DFT results

Q: What does rev-vdW-DF2 with spin-orbit coupling give for a 3-layer MoS₂ slab with the stacking sequence AbA BcB CaC (anions in capital letters, lowest plane first, gate-doped equally from both sides, carrier distribution at 300 K, atoms not allowed to move) (remark: not checked against measurements)?
A: The fraction of free carriers localised on layer 1 from the bottom at a hole concentration of 0.3×10¹³ cm⁻² is 0.15, the fraction of free carriers localised on layer 2 from the bottom at a hole concentration of 0.3×10¹³ cm⁻² is 0.57, the fraction of free carriers localised on layer 3 from the bottom at a hole concentration of 0.3×10¹³ cm⁻² is 0.28, the carrier fraction in layer 1 (counted from the bottom) at 0.3×10¹³ cm⁻² electron doping is 0.42, the carrier fraction in layer 2 (counted from the bottom) at 0.3×10¹³ cm⁻² electron doping is 0.43 and the carrier fraction in layer 3 (counted from the bottom) at 0.3×10¹³ cm⁻² electron doping is 0.15.